First-principles data

crystal, space group, system, method, remark, result
GaN, -, "Ga vacancy neighboring B replacing Ga, charge -2, spin 1/2, about C1 symmetry, nucleus: Ga with 4 N at 1.93 to 2.00 Å, 2.0 Å from the atom with the most spin", HSE06, "the sign means little, as η is near 1", quadrupole coupling eQVzz/h of ⁶⁹Ga -17.1 MHz; field-gradient asymmetry η 0.98
β-Ga2O3, -, "H in an interstitial position neighboring Fe replacing Ga, charge +1, spin 5/2, on the Ga site with 6 O at a mean 2.00 Å, about Cs symmetry, nucleus: Ga with 6 O at 1.93 to 2.08 Å, 3.06 Å from the atom with the most spin, mean of 2 alike", HSE06, -, quadrupole coupling eQVzz/h of ⁶⁹Ga 9.29 MHz; field-gradient asymmetry η 0.34; net spin on the atom (in its Voronoi cell) 0.003 electrons; net s spin on the atom (in its PAW sphere) 0.001 electrons; net p spin on the atom (in its PAW sphere) 0.002 electrons; net d spin on the atom (in its PAW sphere) 0.001 electrons
InGaZnO4, #10, "Ga vacancy neighboring Sn replacing In, Ga and Zn ordered in rows, charge -1, spin 1/2, on the In site with 6 O at a mean 2.19 Å, about C1 symmetry, nucleus: Ga with 5 O at 1.81 to 2.14 Å, 2.14 Å from the atom with the most spin", r²SCAN on HSE06 geometries, -, quadrupole coupling eQVzz/h of ⁶⁹Ga -17.8 MHz; net spin on the atom (in its Voronoi cell) -0.007 electrons